Calculations on Hf4Mo [C2/m] with AM05 yield an average DOS within approximately ±0.4 eV of the Fermi level of 1.029 states/eV per atom. With r²SCAN, we obtain for Hf2CrCd [P4/mmm] an average DOS within approximately ±0.4 eV of the Fermi level of 0.883 states/eV per atom. With HSE, we obtain for Pd₄AgAuSn₂ [P4/mmm, No. 123] (periodic 1/1 multilayer) an average DOS within approximately ±0.4 eV of the Fermi level of 0.305 states/eV per atom. Calculations on NbGeO₄ [P4̄2₁m, No. 113] (periodic 2/2 multilayer) with vdW-DF3-opt1 yield an average DOS within approximately ±0.4 eV of the Fermi level of 0.267 states/eV per atom. Calculations on Co₂AgAl [P4/mmm, No. 123] with WC yield an average DOS within approximately ±0.4 eV of the Fermi level of 1.127 states/eV per atom, a spin polarization ratio near the Fermi energy of -70.41 % and a largest on-site spin moment of 1.092 μB. Calculations on discandium carbide [Fd3̄m, No. 227] with AM05 yield an average DOS within approximately ±0.4 eV of the Fermi level of 0.793 states/eV per atom. Calculations on CuNiO₂ [Pmmm, No. 47] (periodic 3/3 multilayer) with r2SCAN+rVV10 yield an average DOS within approximately ±0.4 eV of the Fermi level of 0.500 states/eV per atom. Calculations on Gd₄BiSbO₄ [P4/mmm, No. 123] (periodic 1/1 multilayer) with SOGGA yield an average DOS within approximately ±0.4 eV of the Fermi level of 0.145 states/eV per atom, a spin polarization ratio near the Fermi energy of -8.26 % and a largest on-site spin moment of 6.774 μB.